| compound | space group | method | E$_{form}$ [eV/atom] | experiment |
|---|---|---|---|---|
| Cs2U2O7 | C2/m | r²SCAN | -3.03 | formation enthalpy -3220 kJ/mol, or -3.0339 eV/atom (298.15 K) |
| MnF$_4$ | I4$_1$/a | r2SCAN+U | -2.43 | MnF4 (phase not stated): formation enthalpy -1108 kJ/mol (298 K) |